Calculations on a Zn atom (bonded to 4 O; 2.77 Å from the defect) at interstitial H (charge -1; as H on metal; nearest metals Ga at 1.5 Å, Ga at 2.5 Å, Zn at 2.8 Å, Ga at 3.3 Å and Ga at 3.4 Å) in low-density a-InGaZnO₄ (ρ = 5.53 g/cm³) with LAK on r2SCAN geometries (remark: such values missed their lab check; a learned potential made the glass; usually not the lowest form at this charge; includes a lasting rearrangement of the glass) yield a quadrupole coupling C_Q of ⁶⁷Zn of -14.5 MHz.